Computed values

In2AlSb3 in P3m1 was studied in HSE06@PBE, where its calculated smallest direct gap equals 0.734 eV.
Within rev-vdW-DF2, tin silicide (SnSi2) in Imm2, #44 is found to have a hole mass (harmonic mean over directions) of 0.129 m_e.